Simulation summary

We ran PET-OMAD-S (machine-learned potential) on Ir3Pt (P-6m2) and found that its lowest q = 0 optical phonon frequency ν<sub>opt</sub> (minus sign if imaginary) is 53.96 cm-1.

We ran GGA-PBEsol on cubic lanthanum trihydride and found that its lowest q = 0 optical phonon frequency ν<sub>opt</sub> (minus sign if imaginary) is 352.8 cm-1.